Computed values

Crystal & System & Method & Remark & Shortest O–Al distance between the molecule and the surface (O in the molecule, Al in the surface) [Å] & Shortest Hf–O distance between the molecule and the surface (Hf in the molecule, O in the surface) [Å] & Percentage elongation of the most stretched Hf-O bond of the adsorbate [%] & net molecular charge in the adsorbed state (Bader partitioning) [e] \\
\hline
a-Al2O3 with an OH site density of 7.2 sites/nm² & tetraisopropoxohafnium adsorbed, 2.22 nm² surface unit cell & r2SCAN+rVV10 & includes a surface proton's move; one patch of a glass that a learned potential made; the slab has a lower form & 1.83 & 2.35 & 18 & -0.09 \\